crystal & case & method & remark & result \\
\hline
clean (110) surface of molybdenum & reaction MoF6 → MoF4* + F* + F*, 1.12 nm² cell, gas at 10 Pa & transition-state theory on rev-vdW-DF2//r²SCAN+rVV10 & this method missed its lab check on sticking probabilities; an upper limit; no saddle was found & log10 of the reaction probability at 250 °C 0.0 \\
pristine (100) surface of TiN & reaction [C6H13S]* + Ru(tmm)(CO)3 → [C6H13S]Ru(tmm)(CO)2* + CO (Ru(tmm)(CO)3 = tricarbonyl(trimethylenemethane)ruthenium) at a full inhibitor layer of hexanethiol (bound by HexSH → C6H13S* + ½ H2; 5.6 per nm²), 1.78 nm² cell, gas at 10 Pa & transition-state theory on optB88-vdW//r²SCAN+rVV10 & not checked against measurements; from a constrained structure, not a true saddle; with estimated vibrations & log10 of the reaction probability at 250 °C -68.9 \\
clean (111) surface of copper & reaction [C4H9O3P]H* + MoCl5 → [C4H9O3P]MoCl4* + HCl at a full inhibitor layer of butylphosphonic acid (bound by BuPO3H2 → PC4H10O3* + ½ H2; 5.4 per nm²), 1.48 nm² cell, gas at 10 Pa & transition-state theory on r²SCAN+rVV10 & not checked against measurements; from a constrained structure, not a true saddle; with estimated vibrations & log10 of the reaction probability at 400 °C -23.2 \\
bare W(110) & reaction Mo(MeCp)(CO)2(NO) → O* + C8H7MoNO2* (Mo(MeCp)(CO)2(NO) = dicarbonyl(methylcyclopentadienyl)(nitrosyl)molybdenum) at a full inhibitor layer of butanethiol (bound by BuSH → C4H9* + S* + ½ H2; 2.7 per nm²), less one molecule per cell,, 1.48 nm² cell, gas at 10 Pa & transition-state theory on optB88-vdW//r²SCAN+rVV10 & not checked against measurements; an upper limit; with estimated vibrations & log10 of the reaction probability at 250 °C 0.0 \\